First-principles data

With r2SCAN on r2SCAN+rVV10 geometries, we obtain for an S atom (in F2S; bonded to 2 F, and to Ta of the surface) of reacted SF6 (split into F2S (on Ta) and 4 × F (on Ta)) on distorted, bare (100) slab of cubic TaN (areal coverage of 0.65 per square nanometer) (remark: the thin slab distorts; the surface is metastable, as it has a lower form; other products may be lower) a Bader charge of S (ground state) of 1.32 e, a Bader charge of S (with the core hole, counting its charge) of 0.88 e and an adsorbate's gain of Bader electrons with the core hole (which overstates the charge transfer) of 1.06.
Calculations on the gas-phase dissociative electron attachment e⁻ + GeMe3(OH) → GeMe2(OH) + CH3⁻ with B2GP-PLYP-D3(BJ)//ωB97X-D3(BJ) (remark: not checked against measurements) yield a thermochemical threshold energy at 0 K of 3.41 eV.
With HSE06 (partly with r2SCAN force constants) + T-matrix and Boltzmann transport, we obtain for a Ti substitutional on B in cubic BP (off-centre Ti configuration, q = +1, n_def = 1 × 10^20 cm^-3, phonon–electron scattering omitted) (remark: the same calculation in r2SCAN missed its lab check on dopants that give free carriers; from a small supercell, whose images affect the defect strongly) a lattice thermal conductivity at 300 K (with only the defect's mass change) of 249 W/(m K) and a lattice thermal conductivity at 300 K (with only the defect's force-constant change) of 198 W/(m K).
Calculations on SiGe (F-43m) with Sb on 3.7% of the Ge sites (8.7×10²⁰ cm⁻³) (ordered alloy, periodic array of neutral dopants, at the undoped r2SCAN lattice, no spin-orbit coupling) with LAK on r2SCAN geometries (remark: not checked against measurements) yield a Fermi level above the conduction band edge of 0.252 eV.
With RPBE//r2SCAN+rVV10, we obtain for the reaction O-Hf(NEt2)3* + H2O + H2O → O-Hf(NEt2)2(OH)* + HNEt2 + H2O (co-reactant's ligand exchange; following O-H* + Hf(NEt2)4 → O-Hf(NEt2)3* + HNEt2; the grafted Hf is bonded to one O and one OH of the surface) on α-cristobalite SiO2(101) with 4.9 single Si-OH groups per nm² (surface supercell of 1.63 nm²) (remark: r2SCAN+rVV10 missed its lab check on barriers; a barrierless path may exist; a higher saddle may lie on the way; a lower path may exist; other bonds change too) a reverse barrier (from the adsorbed products) of 1.41 eV and an overall barrier (largest rise from any state to a later one, desorption included) of 0.71 eV.
Calculations on the reaction [C2F3O2]* + Hf(NMe2)4 → NMe2* + [C2F3O2]Hf(NMe2)3* (Hf(NMe2)4 = tetrakis(dimethylamido)hafnium) at a full inhibitor layer of CF3COOH (bound by CF3COOH + OH* → C2O2F3* + H2O; 4.2 per nm²), less one molecule per cell, on amorphous HfO2 with 6.7×10¹⁴ OH/cm² (at a gas pressure of 10 Pa, in a 1.19 nm² simulation cell) with transition-state theory on r2SCAN+rVV10 (remark: not checked against measurements; from a constrained structure, not a true saddle; one patch of a glass that a learned potential made; the constraint may raise the top; with estimated vibrations) yield a log10 of the prefactor of the reaction from the adsorbed state in s⁻¹ (250 °C) of 7.5 and a log10 of the rate constant of the reaction from the adsorbed state in s⁻¹ (250 °C) of 2.1.
With r2SCAN+rVV10, we obtain for Cl substitutional at the S site of freestanding single-layer GaS (remark: such values missed their lab check) a transition level above valence band (+1/0) of 1.84 eV, a transition level below conduction band (+1/0) of 0.96 eV, a transition level relative to the vacuum level (+1/0) of -4.65 eV, a transition level above valence band (0/-1) of 2.09 eV, a transition level below conduction band (0/-1) of 0.71 eV and a transition level relative to the vacuum level (0/-1) of -4.40 eV.
With r2SCAN + spin-orbit coupling + a Boltzmann size-effect model, we obtain for Ta2AlC MAX phase (space group P63/mmc) (averaged over orientations, single crystal with fully diffuse surfaces) (remark: not checked against measurements; its bulk resistivity comes from a calculation that missed its lab check) a square-wire resistivity at 295 K (5 nm wide) of 96.1 μΩ cm, a square-wire resistivity at 295 K (10 nm wide) of 65.9 μΩ cm, a square-wire resistivity at 295 K (20 nm wide) of 50.6 μΩ cm and a square-wire resistivity at 295 K (50 nm wide) of 41.7 μΩ cm.
With r²SCAN, we obtain for an O atom (bonded to 2 In and 2 Zn; 3.60 Å from the defect) at an O vacancy (charge +2; the missing O was bonded to 4 In; nearest metals In at 2.1 Å, In at 2.2 Å, In at 2.4 Å, In at 2.8 Å and In at 3.6 Å) in amorphous In-Zn mixed oxide with a molar In-to-Zn ratio of 5:1 (remark: such values missed their lab check; a learned potential made the glass) a quadrupole coupling C_Q of ¹⁷O of -3.85 MHz and a field-gradient asymmetry η of 0.67.
Calculations on adsorbed atomic aluminum on Al-terminated RuAl(100) (A = 1.07 nm²) with rev-vdW-DF2 (remark: lies above a mixture of thinner and denser layers in rev-vdW-DF2) yield a work function (9.3 per nm²) of 4.19 eV, a mean Bader charge per adsorbate (9.3 per nm²) of -0.01 e, a work function (11.2 per nm²) of 4.16 eV and a mean Bader charge per adsorbate (11.2 per nm²) of 0.00 e.
With HSE, we obtain for an Al substitutional on Ti in antiferrodistortive SrTiO3 (charge +1, spin 1, about C1 symmetry, nucleus: Sr with 12 O at 2.66 to 2.86 Å, 2.84 Å from the atom with the most spin) (remark: some of the distortion may be the host's own) a quadrupole coupling eQVzz/h of ⁸⁷Sr of 12.8 MHz, a field-gradient asymmetry η of 0.16, a net spin on the atom (in its Voronoi cell) of -0.005 electrons, a net s spin on the atom (in its PAW sphere) of -0.004 electrons and a net d spin on the atom (in its PAW sphere) of -0.004 electrons.
Calculations on a Rh substitutional on Ni in cubic NiSi2 (space group Fm-3m) with RPBE (remark: not checked against measurements) yield an isotropic principal value of the elastic dipole (positive if it expands the crystal) of 4.0 eV.
Calculations on gaseous InCl(OiPr) (name: chloro(isopropoxo)indium) with ωB97M-V without VV10//ωB97X-D3(BJ) yield a dipole moment of 3.90 D.
With LDA, we obtain for Mn at the Σ3 (111)[1-10] symmetric tilt grain boundary in bcc Mo (occupying Mo lattice sites, 2.91 solutes per nm²) (remark: the functionals differ on the solute's moment) a magnetic moment of the Mn solute of 0.00 μB.
With optB88-vdW//r2SCAN+rVV10, we obtain for the reaction Ru(dmbd)(CO)3 → Ru(CO)3* + dmbd* (Ru(dmbd)(CO)3 = tricarbonyl(2,3-dimethylbutadiene)ruthenium) at a full inhibitor layer of acetylacetone (enol) (bound by Hacac → C5H7O2* + ½ H2; 3.4 per nm²), less one molecule per cell, on TiN (100), bare (supercell area of 1.78 nm²) (remark: not checked against measurements; from a constrained structure, not a true saddle) a transition-state energy (relative to the separated reactants) of 2.18 eV and a shift of the transition-state energy by the inhibitor (inhibited less uninhibited surface, each at its best site) of 3.10 eV.
Calculations on monoclinic La5B2N6 (space group C2/m) (crystal structure from r²SCAN, cell edges b, c, a in order of increasing length) with PBEsol + Boltzmann transport with a constant mean free path (remark: not checked against measurements) yield a transverse orbital magnetoresistance Δρ/ρ (averaged over three axes, with field times mean free path at 100 T nm) of 0.40 %, a transverse orbital magnetoresistance Δρ/ρ (averaged over three axes, with field times mean free path at 1000 T nm) of 25 %, a longitudinal orbital magnetoresistance Δρ/ρ (averaged over three axes, with field times mean free path at 100 T nm) of 0.070 % and a longitudinal orbital magnetoresistance Δρ/ρ (averaged over three axes, with field times mean free path at 1000 T nm) of 3.6 %.
With r2SCAN ΔSCF on r2SCAN+rVV10 geometries, we obtain for a surface Zn atom (bonded to 3 O, and to C and Zn of the adsorbate; 1.4 Å below the adsorbate-free surface's top heavy atom) beside intact adsorbed ZnEt2 on clean amorphous InGaZnO4 (areal coverage of 0.86 per square nanometer) (remark: its lab check passed, but had no case like this; one small patch, and a learned potential made the glass; at best metastable, as a reacted form is lower) a core-level Zn 2p3/2 binding-energy shift (relative to the substrate's own line) of 0.23 eV, an initial-state part of the Zn 2p3/2 shift (relative to the substrate's own line) of 0.41 eV and a final-state (screening) part of the Zn 2p3/2 shift (relative to the substrate's own line) of -0.18 eV.
Calculations on the reaction Mo(cht)(CO)3 → Mo(cht)(CO)2* + CO* (Mo(cht)(CO)3 = tricarbonyl(cycloheptatriene)molybdenum) at a full inhibitor layer of acetic acid (bound by AcOH → C2H3O2* + ½ H2; 7.4 per nm²), less one molecule per cell, on bare (110) face of tungsten (supercell area of 1.48 nm²) with r2SCAN+rVV10 (remark: an unconfirmed saddle) yield a Bader charge of the reacting W atom at the transition state of 0.16 e, a Bader charge of the reacting Mo atom at the transition state of 1.28 e and a Bader charge of the reacting C atom at the transition state of 1.06 e.
Calculations on the gas-phase ion-pair formation e⁻ + Co(EtCp)H → CoH⁺ + EtCp⁻ + e⁻ with B2GP-PLYP-D3(BJ)//ωB97X-D3(BJ) (remark: not checked against measurements) yield a thermochemical threshold energy at 0 K of 9.46 eV.
With r2SCAN-D4//PBE0-D3(BJ), we obtain for the gas-phase reaction Ta(OEt)5 → Ta(OEt)4 + OEt (remark: not checked against measurements) a bond dissociation enthalpy at 298 K of 415.9 kJ/mol.
Calculations on the gas-phase reaction Rh(acac)3 → Rh(acac)2(CH3) + CH3C(O)CHCO (acac: acetylacetonate) with ωB97M(2)//PBE0-D3(BJ) (remark: the same calculation in ωB97M-V missed its lab check on main-group barriers; a bond opens before this saddle, over an unknown barrier) yield an activation enthalpy at 298 K (one step) of 238.1 kJ/mol.
With r²SCAN, we obtain for an O self-interstitial paired with a W substitutional on In in cubic In2O3 (charge state +3, at the In site coordinated by 6 O at 2.13–2.23 Å) a Bader charge of O (one atom 1.0 Å from the defect's centre) of -0.61 e, a Bader charge of O (one atom 1.5 Å from the defect's centre) of -0.66 e, a Bader charge of O (one atom 2.0 Å from the defect's centre) of -1.16 e, a Bader charge of O (mean over 2 atoms 2.1 Å from the defect's centre) of -1.21 e, a Bader charge of O (one atom 2.7 Å from the defect's centre) of -1.21 e and a Bader charge of O (one atom 2.9 Å from the defect's centre) of -1.23 e.
With LDA, we obtain for polar orthorhombic (Pca21) ZrO2 with Cd on 6.25% of the cation sites and compensating vacancies on 3.12% of the O sites (stress-free, one quasi-random Zr30Cd2O62 cell, single domain, axis 1 the long one and 3 along the polarization as counted from fluorite) (remark: not checked against measurements) an elastic constant C44 of 74 GPa, an elastic constant C55 of 77 GPa and an elastic constant C66 of 106 GPa.
With r²SCAN, we obtain for an interstitial oxygen impurity at the 104° asymmetrical (2 -3 5)/(-1 0 -1) boundary in NiSi (MnP prototype) (site no. 49 of 156 in order of increasing energy from a machine-learning potential, 0.79 solutes per nm²) (remark: not checked against measurements; may depend on the cell's size) a segregation energy from its most stable site in bulk NiSi (negative if bound) of -0.80 eV.
Calculations on gaseous HfCl3⁺ (singlet, cation of: hafnium trichloride) with ωB97X-D3(BJ) yield a harmonic wavenumber (mode 1 of 6 in ascending order) of 75 cm-1, a harmonic wavenumber (mode 2 of 6 in ascending order) of 110 cm-1, a harmonic wavenumber (mode 3 of 6 in ascending order) of 110 cm-1, a harmonic wavenumber (mode 4 of 6 in ascending order) of 445 cm-1, a harmonic wavenumber (mode 5 of 6 in ascending order) of 453 cm-1 and a harmonic wavenumber (mode 6 of 6 in ascending order) of 453 cm-1.
With RPBE ΔSCF on r2SCAN+rVV10 geometries, we obtain for a surface Al atom (bonded to 6 Ni and 4 Al, and to Cl of the adsorbate; level with the adsorbate-free surface's top heavy atom; one of 2 alike) beside reacted SOCl2 (split into OS (on Al and Ni) and 2 × Cl (on Al and Ni)) on clean NiAl(110) slab (areal coverage of 1.08 per square nanometer) (remark: its lab check passed, but had no case like this; its calibration, in a metal, may not carry over; other products may be lower) a core-level Al 2p3/2 binding energy (from the Fermi level, calibrated to one measured line) of 72.63 eV.
Calculations on the etch step (*Si)3Si(CH3) + H2O(g) + H2O(g) → (*Si)3Si(OH) + CH4(g) + H2O(g) (H2O replacing CH3, with a second H2O as the proton's relay) on CH3-functionalized silicon (111) with a single Si-CH3 bond at each outermost atom (in-plane cell area of 1.15 nm²) with transition-state theory on r2SCAN+rVV10 (remark: this method missed its lab check on barriers) yield a log10 of the rate constant of crossing the barrier in s⁻¹ (from the adsorbed state, 25 °C) of -43.7, a log10 of the rate constant of crossing the barrier in s⁻¹ (from the adsorbed state, 250 °C) of -21.5 and a log10 of the rate constant of crossing the barrier in s⁻¹ (from the adsorbed state, 600 °C) of -9.8.
Calculations on O in an interstitial position paired with a N substitutional on C in 4H-SiC (lowest-energy structure taken separately for each charge) with r²SCAN (remark: not checked against measurements) yield a relaxation volume (charge -1, Fermi level at the valence band top) of 7.4 Å³, a relaxation volume (charge -1, Fermi level at the conduction band bottom) of 7.1 Å³, a slope of the formation energy with tensile biaxial strain in the (001) plane (charge -1, Fermi level at the valence band top) of -175 meV/%, a slope of the formation energy with tensile strain under uniaxial stress along [100] (charge -1, Fermi level at the valence band top, minimum over orientations) of -73 meV/% and a slope of the formation energy with tensile strain under uniaxial stress along [100] (charge -1, Fermi level at the valence band top, maximum over orientations) of -69 meV/%.
With a collision-limit estimate on PBE0-D3(BJ), we obtain for the gas-phase reaction Te(NMe2)2 → Te(NMe2) + NMe2 (remark: not checked against measurements) a log10 of an upper bound on the high-pressure rate constant in s⁻¹ (200 °C) of 1.9, a log10 of an upper bound on the high-pressure rate constant in s⁻¹ (300 °C) of 5.0 and a log10 of an upper bound on the high-pressure rate constant in s⁻¹ (400 °C) of 7.2.
With HSE06-D3(BJ)//r2SCAN+rVV10, we obtain for bis(ethylcyclopentadienyl)ruthenium adsorbed on a full inhibitor layer of butanethiol (bound by BuSH + OH* → C4H9S* + H2O; 5.7 per nm²), less one molecule per cell, on Co native oxide surface model: wurtzite CoO(0001), 5.7 OH/nm², all bridging (supercell area of 1.40 nm²) (remark: not checked against measurements) a molecular adsorption energy (negative if bound) of -0.59 eV.
With LC-ωPBE-D3(BJ)/SMD//B3LYP-D4, we obtain for the cleavage of the Y–O bond by H2O2 (O–O bond retained) in water for the Y(OH)2(H2O)-OY(OH)2(H2O) cluster model of Y2O3 (extra explicit waters: 3, etchant: 1 M, path: new group binds to the metal first) (remark: this method missed its lab check; the change with temperature is unreliable; the metal has fewer neighbors than in many solids, so may react far more easily than its film; the metal may hold too few waters; ωB97M-V's barriers on metals are below measured ones; forms with a further bridge, which can be much lower, were left out) a log10 of the Eyring rate per bond in s⁻¹ (80 °C, 1 mol/L of etchant) of 5.3.
With transition-state theory on optB88-vdW//r2SCAN+rVV10, we obtain for MoCl5 adsorbed on a full inhibitor layer of ethanol (bound by EtOH → C2H5O* + ½ H2; 5.7 per nm²) on bare (0001) face of ruthenium (at a gas pressure of 10 Pa, in a 1.57 nm² simulation cell) (remark: not checked against measurements; it binds more strongly between the inhibitors; the adsorbed precursor is ionized, so this holds only at about one per cell; with estimated vibrations) a log10 of the equilibrium fractional coverage by the intact molecule, ignoring reactions (400 °C) of -1.4.